Task: estimate the HSE06 result for pseudowollastonite-type strontium germanate.
Answer: formation energy -2.39 eV per atom

Task: estimate the r²SCAN result for SrMnSb₂ (P4/nmm, tetragonal).
Answer: density 5.63 g/cm³, energy above competing phases -31 meV/atom, cohesive energy 3.28 eV/atom and states at Fermi level 0.16 per eV per atom

Task: estimate the r²SCAN result for KCoO₂ (P4/nmm, tetragonal).
Answer: shear modulus 23 GPa and Young's modulus 62 GPa

Task: estimate the HSE06, with r2SCAN's spin-orbit correction result for PdTeI₂ (P1̄, triclinic) (wavelength: 850, thickness: 800, diameter: 10, bias: 2.8, gap: HSE06, bands: hse06, hole mobility: 4.9) (remark: with an input set by hand).
Answer: calculated band gap in the photodiode 0.50 eV